Computed values

At the DFT-r2SCAN level, neutral Vac_Zn in Mg₂Rh₅ZnB₂ in P4/mbm (Zn-rich) shows an E_form of 2.53 eV.
According to DFT-HSE06, a random alloy of CuAlTe1.25S0.75 in I-42d has a conduction band edge near k = (0.06, 0, 1) relative to the VBM of 2.32 eV.
At the r²SCAN with HSE06 band edges level, S on N's site in YSc2N3 in P-3m1 (site 1b at 0 0 0.5, in the growth that favours it most) shows a formation energy at the VBM for charge state +1 of 0.06 eV and a formation energy at the VBM for charge state 0 of 0.97 eV.
At the r²SCAN+rVV10 level, C₁₅H₁₀AgN₅O₄ in P2₁ shows a calculated bandgap in the monolayer limit of 2.57 eV and a calculated minimum vertical band gap of the free-standing layer of 2.79 eV.